DFT results

## NaMg<sub>2</sub>AlS<sub>4</sub> in I-42m, #121
r2SCAN results
lattice constant a: 5.979 Å
lattice constant c: 10.15 Å